| formula | space group | theory | result | measured |
|---|---|---|---|---|
| C4H2CsN3O4 | P21/c | r²SCAN+rVV10 shifted to the HSE06 gap | RI at 589 nm (40° from the c axis) 1.49; real part of the refractive index for E ∥ b at 589 nm 1.82; index of refraction at 589 nm along a principal axis tilted 45° from a 1.86 | - |
| TlGdP2S6 | P21 | r²SCAN+rVV10 shifted to the HSE06 gap | real part of the refractive index for E ∥ b at 589 nm 2.52; index of refraction at 589 nm along a principal axis tilted 36° from a 2.57; RI at 589 nm (37° from the c axis) 2.62 | - |
| RbMnMo2O8 | C2/m | r²SCAN+U shifted to the HSE06 gap | index of refraction at 589 nm along a principal axis tilted 37° from a 1.89; RI at 589 nm (41° from the c axis) 1.93; n (λ = 589 nm, E at 9° to b) 1.93 | - |
| NaCa2BiCl8 | P2/m | r²SCAN shifted to the HSE06 gap with spin–orbit coupling | RI at 589 nm (33° from the c axis) 1.89; index of refraction at 589 nm along a principal axis tilted 32° from a 1.90; real part of the refractive index for E ∥ b at 589 nm 1.93 | - |
| TlPdPS4 | I4/mcm | r²SCAN+rVV10 shifted to the HSE06 gap | real part of the refractive index at 589 nm with the electric field perpendicular to c 2.41; real part of the refractive index for E ∥ c at 589 nm 2.93 | - |
| AlTiTaO6 | P42nm | r²SCAN shifted to the HSE06 gap | real part of the refractive index at 589 nm with the electric field perpendicular to c 2.20; real part of the refractive index for E ∥ c at 589 nm 2.34 | - |
| Cs4Y2O4(O2) | C2/m | r²SCAN shifted to the HSE06 gap | index of refraction at 589 nm along a principal axis tilted 27° from a 1.84; real part of the refractive index for E ∥ b at 589 nm 1.85; RI at 589 nm (42° from the c axis) 1.92 | - |
| Ca(OH)Cl (calcium hydroxide chloride) | P3m1 | r²SCAN+rVV10 shifted to the HSE06 gap | real part of the refractive index at 589 nm with the electric field perpendicular to c 1.70; real part of the refractive index for E ∥ c at 589 nm 1.68 | - |
| LiNiGeO4 | Imma | r²SCAN+U shifted to the HSE06 gap | n (E ∥ a, λ = 589 nm) 2.42; real part of the refractive index for E ∥ b at 589 nm 2.55; real part of the refractive index for E ∥ c at 589 nm 2.43 | - |
| Pb3(SeO3)2Cl2 | C2/c | r²SCAN shifted to the HSE06 gap | RI at 589 nm (30° from the c axis) 2.06; real part of the refractive index for E ∥ b at 589 nm 2.16; index of refraction at 589 nm along a principal axis tilted 35° from a 2.21 | - |
| K2Ni2CoO6 | C2/m | r²SCAN+U shifted to the HSE06 gap | real part of the refractive index for E ∥ c at 589 nm 2.07; refractive index along a* (λ = 589 nm) 2.56; real part of the refractive index for E ∥ b at 589 nm 2.87 | - |
| Zr6CI12 | R-3 | r²SCAN+rVV10 shifted to the HSE06 gap | real part of the refractive index at 589 nm with the electric field perpendicular to c 3.27; real part of the refractive index for E ∥ c at 589 nm 3.16 | - |
| SrGaSiH | P3m1 | r²SCAN shifted to the HSE06 gap | real part of the refractive index at 589 nm with the electric field perpendicular to c 4.90; real part of the refractive index for E ∥ c at 589 nm 3.96 | - |
| BaAgScTe3 | Cmcm | r²SCAN+rVV10 shifted to the HSE06 gap | n (E ∥ a, λ = 589 nm) 3.54; real part of the refractive index for E ∥ b at 589 nm 3.38; real part of the refractive index for E ∥ c at 589 nm 3.94 | - |
| C12H12O2S | P1 | r²SCAN+rVV10 shifted to the HSE06 gap | refractive index at 589 nm approximately along c* 1.75; n (λ = 589 nm, E at 9° to b) 1.82; n (λ = 589 nm, E nearly ⊥ bc) 1.92 | - |
| Ba2Ca2BiPO | I4mm | r²SCAN shifted to the HSE06 gap with spin–orbit coupling | real part of the refractive index at 589 nm with the electric field perpendicular to c 3.24; real part of the refractive index for E ∥ c at 589 nm 3.26 | - |
| K2ThBr8 | C2/m | r²SCAN+rVV10 shifted to the HSE06 gap | real part of the refractive index for E ∥ b at 589 nm 1.71; RI at 589 nm (61° from the c axis) 1.73; index of refraction at 589 nm along a principal axis tilted 28° from a 2.31 | - |
| C3H6N8O3 | P21/c | r²SCAN+rVV10 shifted to the HSE06 gap | RI at 589 nm (7° from the c axis) 1.51; n (λ = 589 nm, E nearly ⊥ bc) 1.96; real part of the refractive index for E ∥ b at 589 nm 2.04 | - |
| BaAgSb | R3m | r²SCAN+rVV10 shifted to the HSE06 gap | real part of the refractive index at 589 nm with the electric field perpendicular to c 3.70; real part of the refractive index for E ∥ c at 589 nm 4.12 | - |
| Na2WTe4O12 | C2/c | r²SCAN shifted to the HSE06 gap | real part of the refractive index for E ∥ b at 589 nm 2.11; index of refraction at 589 nm along a principal axis tilted 7° from a 2.14; refractive index at 589 nm approximately along c* 2.22 | - |
| Li2AgRhBr6 | R3 | r²SCAN shifted to the HSE06 gap | real part of the refractive index at 589 nm with the electric field perpendicular to c 2.53; real part of the refractive index for E ∥ c at 589 nm 2.59 | - |
| K5U2O4F9 | C2/c | r²SCAN shifted to the HSE06 gap | index of refraction at 589 nm along a principal axis tilted 21° from a 1.52; RI at 589 nm (33° from the c axis) 1.55; real part of the refractive index for E ∥ b at 589 nm 1.63 | K5U2O4F9 (phase not stated): refractive index 1.479 (at 589 nm, least principal value) |
| CoAl2Cl8 | C2/c | r²SCAN+U+rVV10 shifted to the HSE06 gap | refractive index along a* (λ = 589 nm) 1.71; real part of the refractive index for E ∥ b at 589 nm 1.73; real part of the refractive index for E ∥ c at 589 nm 1.75 | - |
| Cs2PdSb2 | Cmcm | r²SCAN+rVV10 shifted to the HSE06 gap | n (E ∥ a, λ = 589 nm) 3.41; real part of the refractive index for E ∥ b at 589 nm 2.99; real part of the refractive index for E ∥ c at 589 nm 3.08 | - |